When a Pca2_1 HfO2 (111) slab in vacuum (5 cation layers) (bulk P along [001], HCl surface density of 3 per 45 Å² on each of the two faces) is calculated with one-shot HSE06 on r²SCAN+rVV10 orbitals and geometries (remark: not checked against measurements; sensitive to the arrangement of H), the ionisation potential shift relative to the clean slab (measured from the bulk valence band maximum, averaged over the two faces) is 0.96 eV.
When a free-standing (110) slab of tetragonal (P42/nmc) ZrO2 with 6 cation layers (orientation given for a 3.6 × 3.6 × 5.2 Å bulk cell, each surface carrying 1 adsorbed HF per 26 Å²) is calculated with one-shot HSE06 on r²SCAN+rVV10 orbitals and geometries (remark: not checked against measurements; it may have no barrier to the lower form; sensitive to the arrangement of H; only metastable), the ionisation potential shift relative to the clean slab (measured from the bulk valence band maximum, averaged over the two faces) is -0.05 eV.